First-principles data

LAK ΔSCF on r2SCAN geometries run on underdense amorphous InGaZnO4 of density 5.24 g/cm³, Zn atom (neighbours O at 1.93, 1.93, 1.95 and 2.17 Å; nearest metal Ga at 2.85 Å; 2.53 Å from the defect) at interstitial H (charge +1; as a hydroxyl; nearest metals Ga at 2.5 Å, Zn at 2.5 Å, Zn at 2.9 Å, In at 3.1 Å and In at 3.4 Å) (remark: not checked against measurements; a learned potential made the glass; without the cell's charged background, about 0.2 eV higher per unit of positive charge) finished: core-level Zn 2p binding-energy shift (relative to its element's mean in the defect-free film) = 0.57 eV